DFT results

Au3InMg2 (space group P4/mmm) was studied in r2SCAN meta-GGA, where its ωp equals 7.27 eV, its rms band velocity at the Fermi level equals 11.9 ×10⁵ m/s, its figure of merit ρ0λ equals 11.8 ×10⁻¹⁶ Ω m², its smallest intraband plasma frequency equals 6.85 eV, its ωp,max equals 7.47 eV and its resistivity scaling figure of merit ρλ for the best axis equals 11.2 ×10⁻¹⁶ Ω m².

Pd2AuSb (space group P4/mmm) was studied in r2SCAN meta-GGA, where its ωp equals 5.46 eV, its rms band velocity at the Fermi level equals 7.23 ×10⁵ m/s, its figure of merit ρ0λ equals 12.8 ×10⁻¹⁶ Ω m², its smallest intraband plasma frequency equals 5.23 eV, its ωp,max equals 5.57 eV and its resistivity scaling figure of merit ρλ for the best axis equals 12.5 ×10⁻¹⁶ Ω m².